DFT results

r2SCAN+rVV10 predicts that an F atom (bonded to C, and to Si of the surface) of intact adsorbed CF4 on bare β-Si3N4(0001) (coverage 0.67 per nm²) (remark: the surface is metastable, as it has a lower form; at best metastable, as a reacted form is lower) has a bond length F-C of 1.43 Å, a bond length F-Si (to the surface) of 1.96 Å and a height above the adsorbate-free surface's top heavy atom of 1.2 Å.